Simulation summary

Ti3Nb2VN6 (Pmm2) / DFT (r2SCAN) / unit-cell edge length a 3.014 Å / unit-cell edge length b 4.277 Å / cell length c 9.109 Å
Co4Al5Si (C2/m) / DFT (r2SCAN) / unit-cell edge length a 12.01 Å / unit-cell edge length b 3.962 Å / cell length c 5.465 Å / density ρ 5.095 g/cm^3 / average nearest-neighbor distance 2.366 Å / β (conventional cell) 91.26 degrees
Ba2WO3F4 (Cc), oxygen-site arsenic (AsO) (site 3 of 3), substituted fraction x = 1/12 / hybrid DFT (HSE06) / unit-cell edge length a 11.99 Å / unit-cell edge length b 9.431 Å / cell length c 7.407 Å / average distance from the dopant site to its 2 nearest neighbors 2.519 Å / lattice volume change on a per-atom basis 5.755 %
Ta5W2CN6 (P3m1), nitrogen-site oxygen (ON) (site 3 of 6), doped with 16.7% oxygen / DFT (r2SCAN) / unit-cell edge length a 2.930 Å / cell length c 20.24 Å / average distance from the dopant site to its 6 nearest neighbors 2.291 Å / lattice volume change on a per-atom basis 0.498 %
Zr4NiCu (I422) / DFT (r2SCAN) / unit-cell edge length a 6.571 Å / cell length c 5.179 Å
2H-copper(I) aluminate (P6_3/mmc), oxygen-site arsenic (AsO), substituted fraction x = 1/16 / DFT (r2SCAN) / unit-cell edge length a 2.865 Å / cell length c 11.61 Å / average distance from the dopant site to its 4 nearest neighbors 2.431 Å / lattice volume change on a per-atom basis 4.472 %
dinickel germanide (Ni2Ge) (P6_3/mmc) / DFT (PBEsol) / unit-cell edge length a 3.973 Å / cell length c 5.012 Å [experiment: a = 3.95, c = 5.04 Å (NiAs type)]
SnGe5SeTe5 (P1), germanium-site gallium (GaGe) (site 4 of 5), substituted fraction x = 1/10 / DFT (PBEsol) / unit-cell edge length a 4.147 Å / unit-cell edge length b 7.209 Å / cell length c 11.27 Å / average distance from the dopant site to its 6 nearest neighbors 2.980 Å / lattice volume change on a per-atom basis -1.379 %
CrFe4Rh (F-43m), rhodium-site palladium (PdRh), substituted fraction x = 1/4 / DFT (PBEsol) (remark: doubtful) / unit-cell edge length a 6.523 Å / average distance from the dopant site to its 16 nearest neighbors 2.744 Å / lattice volume change on a per-atom basis 0.636 %
L12 Ni3Ge (Pm-3m), Re substituting for Ni, 1 in 24 / DFT (r2SCAN) / unit-cell edge length a 3.553 Å / average distance from the dopant site to its 12 nearest neighbors 2.555 Å / lattice volume change on a per-atom basis 1.783 %
nickel monosilicide (NiSi) (Pmmn), silicon-site cobalt (CoSi), doped with 6.25% cobalt / DFT (PBEsol) / unit-cell edge length a 2.903 Å / unit-cell edge length b 3.271 Å / cell length c 4.713 Å / average distance from the dopant site to its 6 nearest neighbors 2.439 Å / lattice volume change on a per-atom basis -1.124 %
Zr5Ga4 (P63/mcm), Na substituting for Zr (14-fold site), 1 in 20 / DFT (r2SCAN) / unit-cell edge length a 8.371 Å / cell length c 5.771 Å / average distance from the dopant site to its 14 nearest neighbors 3.166 Å / lattice volume change on a per-atom basis 0.209 %